Simulation summary

| compound | symmetry | system | method | result |
|---|---|---|---|---|
| cubic CaGeO3 perovskite | Pm-3m, cubic | - | PBEsol | maximum zone-centre vibrational frequency of the computational cell 872.7 cm⁻¹ |
| rhombohedral ordered Rb2Se0.5Te0.5 | R-3m, rhombohedral | -3.6% (11-20) biaxial strain | GW (G0W0@r2SCAN) | calculated E_gap 3.4 eV |